| crystal | symmetry | case | theory | remark | result |
|---|---|---|---|---|---|
| Zn diffusion along the coincidence interface of Ru(0001) with Si-terminated 3C-SiC(111) | - | matched at 4:3 surface cells, rotated by 30°, SiC strained by 1.4% and 1.4% | DFT (PBEsol) | the same calculation in r2SCAN missed its lab check; an idealized interface | diffusion barrier of the Zn_RuV_Ru pair along [2-1-10] 1.79 eV; diffusion barrier of the Zn_RuV_Ru pair along [01-10] 1.79 eV; Zn interstitial/interstitialcy migration energy, [2-1-10] direction 1.06 eV; Zn interstitial/interstitialcy migration energy, [01-10] direction 1.06 eV |
| beta-Ga2O3 | C2/m | Sr on Ga's site, charge +1, spin 1, on the Ga site with 6 O at a mean 2.00 Å, about Cs symmetry, nucleus: Ga with 4 O at 1.82 to 1.87 Å, 2.9 Å from the atom with the most spin, mean of 2 alike | PBEsol on HSE06 geometries | a lower, rearranged state exists | ⁶⁹Ga quadrupolar coupling constant CQ 12.6 MHz; Voronoi atomic spin population ρ -0.003 electrons |
| an NbOI2-type monolayer of HfOI2 | - | relaxed from a polar start | HSE06 on r2SCAN+rVV10 geometries | not checked against measurements; it has no polar well | calculated band gap Eg 2.15 eV |
| the aqueous oxidation of the Si-Si bond of SiF2-Si on an edge of a ten-atom cage cut from silicon and capped with H, as on a (100) face (a cluster model of silicon) by ClO⁻ | - | 3 further explicit waters, etchant at 1 mol/L, one-step oxidation | LC-ωPBE-D3(BJ)/SMD//B3LYP-D4 | this method missed its lab check; in ωB97M-V/SMD it lies below a neighboring minimum, so is no barrier from that side | Gibbs energy of the transition state relative to the separated reactants (2 Si-O bonds form, Si-Si breaks and O-Cl breaks, 25 °C) 42.8 kJ/mol |
| cubic Sc₂O₃ | Ia-3, cubic | (Vac_Sc–Ge_Sc) defect complex, in the lowest form on its migration path | DFT (r2SCAN) | a rival form or path lies close; not checked against measurements | lowest diagonal component of the elastic dipole tensor in its principal axes, for charge state -2 and a Fermi level at the valence band edge (positive if it swells the crystal) -1.0 eV; middle eigenvalue of the elastic dipole tensor, charge state -2, EF at the valence band maximum (positive for lattice expansion) 0.5 eV; largest principal elastic dipole component, q = -2, Fermi level referenced to and set at the VBM (positive sign for lattice dilation) 4.7 eV |
| free-standing ZrO₂ slab (parent phase: polar orthorhombic Pca21, orientation: (011), cation layers: 8) | - | polar axis c, with 1 × (O replaced by 2 Cl) on each face per 38 Å² cell, faces named by its polarization as cut | r2SCAN+rVV10 | not checked against measurements; the film left that phase as it relaxed, and what it became depends on the search; the bare film is only metastable | surface reaction energy for HCl on the bare film, per O swapped for 2 Cl with H₂O eliminated (negative if downhill) -2.798 eV |
| the aqueous cleavage of the Si-Br bond of Si(SiH3)3-Br (a cluster model of silicon after a halogen's etch) by water (helped by HF) | - | 3 further explicit waters, etchant at 1 mol/L, associative path | ωB97M-V/SMD//B3LYP-D4 | this method missed its lab check; another of the molecules may react from a side branch more easily; rough, as its top isn't a saddle | gas-phase ΔEel part of the activation Gibbs energy at 25 °C -4.6 kJ mol⁻¹; solvation part of ΔG_act (continuum model, T = 25 °C) -25.7 kJ mol⁻¹; ΔZPE‡ at 25 °C 9.2 kJ mol⁻¹; thermal enthalpy term ΔH‡_therm of the Gibbs energy of activation at 25 °C -0.4 kJ mol⁻¹; contribution of the entropy of activation to ΔG‡ at 25 °C (−TΔS‡) 55.4 kJ mol⁻¹ |
| tetragonal SrTiO₃ | I4/mcm, tetragonal | (Mg_Ti–F_O) defect complex, charge 0, spin 1/2, on the O site with 4 Sr and 2 Ti at a mean 2.49 Å, about C1 symmetry, nucleus: O with 2 Ti at 1.93 to 2.00 Å and 2 Sr at 2.65 to 2.74 Å, 2.68 Å from the atom with the most spin | r2SCAN on HSE06 geometries | this charge is never the stable one; some of the distortion may be the host's own | ¹⁷O quadrupole coupling constant -1.43 MHz; Voronoi atomic spin population ρ 0.073 electrons |
| BN | P6₃/mmc, hexagonal | layered hexagonal structure, in shear on (0001) along [2-1-10], other stresses relaxed | r2SCAN+rVV10 | - | strain energy at 1.4% shear strain 0.0 meV atom⁻¹; strain energy at 3.5% shear strain 0.2 meV atom⁻¹; strain energy at 7% shear strain 0.8 meV atom⁻¹; strain energy at 8.8% shear strain 1.1 meV atom⁻¹; strain energy at 10.5% shear strain 1.5 meV atom⁻¹; strain energy at 12.2% shear strain 1.9 meV atom⁻¹ |
| sapphire (Al₂O₃) | - | (Hᵢ–C_O) defect complex, net spin 0 μB at charge +1 and 1 μB at charge 0 | DFT (r2SCAN) | a lower electronic state was found; such energies were too low in their lab check | classical (Franck-Condon) emission energy for radiative electron capture at charge +1 1.10 eV; vertical photoionization energy for electron emission from charge state 0 7.08 eV; photon energy of vertical emission on hole capture at charge 0, if radiative 0.07 eV; E_abs for hole photoemission to the valence band from q = +1 (vertical) 6.05 eV |
| HfO2 | Pca21 | La on Hf's site next to Zr on Hf's site, charge 0, spin 1/2, about C1 symmetry, nucleus: Hf with 7 O at 2.02 to 2.25 Å, 2.1 Å from the atom with the most spin | PBEsol on HSE06 geometries | a lower, rearranged state exists; the electron may be partly the host's own; the isotropic part lacks core polarization | ¹⁷⁷Hf isotropic hyperfine parameter a_iso -16.9 MHz; dipolar ¹⁷⁷Hf hyperfine coupling constant T (A∥ = a_iso + 2T) -0.71 MHz |
| SiC | P6₃mc, hexagonal | substitutional B on the Si site at the C core of the vacancy Frank partial, 4H polytype, Burgers vector 1/4[0001], line along ⟨11-20⟩, fault plane (0001), lowest core structure found, one defect per 12.3 Å of line | dielectric-dependent r2SCAN hybrid on r2SCAN geometries | the same calculation in r2SCAN missed its lab check in Si | Eb to the dislocation (Eb > 0 attractive), EF at midgap, q_core = 0, q_bulk = -1 1.67 eV |